Computed values

ωB97M-V (PySCF, def2-TZVPD, basis: jun-cc-pV(Q+d)Z) run on the insertion of AlCl into H3Si-SiH2OH finished: ΔE of reaction = -44.92 kJ mol⁻¹, singlet-triplet energy difference of the attacking reactant = 318.81 kJ mol⁻¹